Q: What does r2SCAN meta-GGA give for a Ga atom (bonded to 4 O; 3.82 Å from the defect) at interstitial H (charge +1; as a hydroxyl; nearest metals Ga at 2.4 Å, In at 2.6 Å, Zn at 3.2 Å, Zn at 3.4 Å and Ga at 3.8 Å) in low-density amorphous InGaZnO₄ (5.24 g/cm³) (remark: not checked against measurements; a learned potential made the glass; the structure isn't a minimum in HSE06; without the cell's charged background, about 0.2 eV higher per unit of positive charge; with the core hole its sign may differ)?
A: The initial-state gallium 1s core-electron binding energy minus its mean value in the film without defects is 0.17 eV and the initial-state gallium 1s core-electron binding energy minus that of the same atom without the defect is 0.04 eV.